Simulation summary

r2SCAN+rVV10 gives a cubic Cu$_{3}$NbSe$_{4}$(110)/cubic Si(100) stack, fit 3 an interface separation energy of 1.04 J m-2, a shortest film–substrate distance of 2.22 angstrom and an interface dipole (ID) of -0.785 eV.

r2SCAN+rVV10 gives a cubic TiN(100)/tetragonal ZnSnAs$_{2}$(100) stack (remark: this method failed a lab check: work of separation) an interface separation energy of 1.21 J m-2.

r2SCAN+rVV10 gives an orthorhombic P$_{2}$O$_{5}$(100)/rhombohedral GaF$_{3}$(10$\bar{1}$4) stack an interface separation energy of 0.630 J m-2, a shortest film–substrate distance of 1.97 angstrom and an interface dipole (ID) of -1.34 eV.

r2SCAN+rVV10 gives a tetragonal TeO$_{2}$(101)/orthorhombic Te$_{2}$SO$_{7}$(010) stack an interface separation energy of 0.171 J m-2, a shortest film–substrate distance of 2.86 angstrom and an interface dipole (ID) of 0.514 eV.

r2SCAN+rVV10 gives an antifluorite Na$_{2}$O(111)/trigonal SrSb$_{2}$O$_{6}$(11$\bar{2}$0) stack an interface separation energy of 1.47 J m-2, a shortest film–substrate distance of 1.94 angstrom and an interface dipole (ID) of -3.45 eV.

r2SCAN+rVV10 predicts that a cubic C(100)/orthorhombic SrZrO$_{3}$(101) stack, fit 2 has an interface separation energy of 1.72 J m-2, a shortest film–substrate distance of 1.26 angstrom and an interface dipole (ID) of 2.15 eV.

r2SCAN+rVV10 gives a tetragonal Bi$_{2}$O$_{2}$Se(101)/hexagonal ZnS(10$\bar{1}$0) [4H polytype] stack an interface separation energy of 0.644 J m-2, a shortest film–substrate distance of 2.02 angstrom and an interface dipole (ID) of -1.83 eV.

r2SCAN+rVV10 predicts that Fm-3m Al(111) on R-3c Ba3W2O9(01-12) (remark: this method failed a lab check: work of separation) has an interface separation energy of 0.636 J m-2.

r2SCAN+rVV10 predicts that P42/mnm SnO2(101) on R-3 CaPtF6(11-20) has an interface separation energy of 0.978 J m-2, a shortest film–substrate distance of 2.10 angstrom and an interface dipole (ID) of -0.307 eV.

r2SCAN+rVV10 gives Fm-3m PbS(111) on F-43m GaAs(111)B, fit 3 an interface separation energy of 1.05 J m-2, a shortest film–substrate distance of 2.29 angstrom and an interface dipole (ID) of -1.44 eV.

r2SCAN+rVV10 predicts that a bcc W(100)/orthorhombic TiSi(210) stack has an interface separation energy of 4.32 J m-2, a shortest film–substrate distance of 2.40 angstrom and a contact potential difference Φ(W) − Φ(TiSi) of 0.0192 eV.

r2SCAN+rVV10 gives a monoclinic HgCdO$_{2}$(100)/zircon-type YVO$_{4}$(100) stack an interface separation energy of 1.14 J m-2, a shortest film–substrate distance of 2.35 angstrom and an interface dipole (ID) of -0.828 eV.

r2SCAN+rVV10 predicts that Fm-3m Ag(111) on R-3c IrF3(0001) (remark: this method failed a lab check: work of separation) has an interface separation energy of 1.56 J m-2.

r2SCAN+rVV10 gives a rhombohedral SmSI(0001)/cubic Ge(110) stack, fit 2 an interface separation energy of 0.201 J m-2, a shortest film–substrate distance of 3.76 angstrom and an interface dipole (ID) of -0.306 eV.

r2SCAN+rVV10 predicts that a tetragonal Pb$_{2}$ZrTiO$_{6}$(110) [perovskite (100)]/tetragonal BaTiO$_{3}$(100) stack has an interface separation energy of 2.49 J m-2, a shortest film–substrate distance of 2.02 angstrom and an interface dipole (ID) of 2.54 eV.

r2SCAN+rVV10 predicts that a tetragonal TaP(103)/fcc Cu(100) stack, fit 2 has an interface separation energy of 2.80 J m-2, a shortest film–substrate distance of 2.21 angstrom and a contact potential difference Φ(TaP) − Φ(Cu) of 0.360 eV.